According to r2SCAN meta-GGA, Mg<sub>2</sub>AuBaSi (space group I4mm) has a bulk resistivity at room temperature of 18.7 μΩ-cm.
At the r2SCAN meta-GGA level, Hf<sub>2</sub>Y<sub>2</sub>GeSi (space group P4mm) shows a bulk resistivity at room temperature of 57.5 μΩ-cm.
At the DFT (PBEsol) level, V2Ru (space group P-3m1) (on the lattice of Ta2Ru) shows a bulk resistivity at room temperature of 41.5 μΩ-cm.
According to r2SCAN meta-GGA, ScTiSnN (space group P63mc) has a bulk resistivity at room temperature of 20.1 μΩ-cm.
According to DFT (PBEsol), Sn<sub>2</sub>CuSb (space group R-3m) (on the lattice of AuSn2Sb) has a bulk resistivity at room temperature of 25.9 μΩ-cm.
At the r2SCAN meta-GGA level, Sc<sub>2</sub>PSe (space group P4/mmm) shows a bulk resistivity at room temperature of 18.2 μΩ-cm.
At the r2SCAN meta-GGA level, CuNiCa (space group Imma) shows a bulk resistivity at room temperature of 15.0 μΩ-cm.
According to DFT (PBEsol), InMg<sub>5</sub>Si (space group P4/mmm) has a bulk resistivity at room temperature of 11.4 μΩ-cm.
According to r2SCAN meta-GGA, HfZr2VN4 (space group P-6m2) has a bulk resistivity at room temperature of 87.2 μΩ-cm.
According to r2SCAN meta-GGA, Ni2CoIn3 (space group Cmmm) has a bulk resistivity at room temperature of 11.6 μΩ-cm.
According to DFT (PBEsol), Al<sub>5</sub>Ag<sub>3</sub> (space group P4mm) has a bulk resistivity at room temperature of 6.6 μΩ-cm.
At the DFT (PBEsol) level, Ag<sub>3</sub>Ca<sub>2</sub> (space group Immm) (on the lattice of Ca2Pd3) shows a bulk resistivity at room temperature of 15.3 μΩ-cm.
According to r2SCAN meta-GGA, VNbHfN<sub>3</sub> (space group Cm) has a bulk resistivity at room temperature of 53.0 μΩ-cm.
According to DFT (PBEsol), MAX-phase InZr<sub>2</sub>N has a bulk resistivity at room temperature of 28.5 μΩ-cm.
According to r2SCAN meta-GGA, Al<sub>3</sub>Cu (space group P-3m1) has a bulk resistivity at room temperature of 4.3 μΩ-cm.
At the DFT (PBEsol) level, Cu5ZnAl2 (space group Cmmm) (on the lattice of Ni5ZnAl2) shows a bulk resistivity at room temperature of 3.1 μΩ-cm.
According to DFT (PBEsol), PtBa<sub>4</sub> (space group Pm-3m) has a bulk resistivity at room temperature of 32.9 μΩ-cm.
At the DFT (PBEsol) level, GaMg<sub>2</sub>Ge (space group Amm2) shows a bulk resistivity at room temperature of 15.9 μΩ-cm.
According to DFT (PBEsol), AgPt<sub>7</sub> (space group Fm-3m) has a bulk resistivity at room temperature of 9.2 μΩ-cm.
At the DFT (PBEsol) level, Ti<sub>3</sub>TaC<sub>2</sub>N<sub>2</sub> (space group P3m1) shows a bulk resistivity at room temperature of 32.1 μΩ-cm.
According to DFT (PBEsol), NiCoGeSi (space group Pmc2<sub>1</sub>) (on the lattice of PdNiGeSi) has a bulk resistivity at room temperature of 66.2 μΩ-cm.
According to r2SCAN meta-GGA, Y<sub>2</sub>Mg (space group P4/mmm) has a bulk resistivity at room temperature of 113.5 μΩ-cm.
At the DFT (PBEsol) level, Ga<sub>3</sub>Cu<sub>2</sub>Sr (space group P6/mmm) (on the lattice of SrPd2Ga3) shows a bulk resistivity at room temperature of 14.0 μΩ-cm.
According to r2SCAN meta-GGA, rhenium triboride (space group R-3m) has a bulk resistivity at room temperature of 57.2 μΩ-cm.
According to r2SCAN meta-GGA, AlTi<sub>3</sub>B<sub>4</sub> (space group Pmmm) has a bulk resistivity at room temperature of 27.5 μΩ-cm.
According to DFT (PBEsol), MoV (space group P4/nmm) (2 + 2 superlattice) has a bulk resistivity at room temperature of 6.0 μΩ-cm.
At the DFT (PBEsol) level, SnNiAuIn (space group P3m1) shows a bulk resistivity at room temperature of 8.2 μΩ-cm.
According to DFT (PBEsol), Nb2Al (space group Fmmm) has a bulk resistivity at room temperature of 21.6 μΩ-cm. Experiment gives Nb2Al (P42/mnm) a resistivity of 135 μΩ cm (293 K).
At the r2SCAN meta-GGA level, V<sub>2</sub>Ta<sub>3</sub>CN<sub>4</sub> (space group P3m1) shows a bulk resistivity at room temperature of 31.6 μΩ-cm.
At the DFT (PBEsol) level, Cu<sub>3</sub>Ca<sub>2</sub>Sb (space group R-3m) (on the lattice of Ca2Pd3Sb) shows a bulk resistivity at room temperature of 39.8 μΩ-cm.
According to DFT (PBEsol), Al<sub>4</sub>CuPtIr<sub>2</sub> (space group C222) has a bulk resistivity at room temperature of 17.3 μΩ-cm.
At the r2SCAN meta-GGA level, Ti<sub>2</sub>SbP (space group P6<sub>3</sub>/mmc) shows a bulk resistivity at room temperature of 31.5 μΩ-cm.